Crystal & Case & Theory & Remark & Ti 2p3/2 BE (vs. E_vac of the adsorbate-free surface, one-point calibration to experiment) [eV] \\
\hline
anatase TiO2(001) hydroxylated to 4.7 terminal OH groups/nm² & surface Ti atom (bonded to 5 O, and to N of the adsorbate; 1.6 Å below the adsorbate-free surface's top heavy atom) beside intact adsorbed aniline, surface coverage 0.78 nm⁻² & r2SCAN ΔSCF on r2SCAN+rVV10 geometries & the real surface's full reconstruction is left out; its calibration, in a metal, may not carry over; less sure, as electrons probably drifted into a level that the hole pulls down; less sure for a transition metal in a compound & 463.25 \\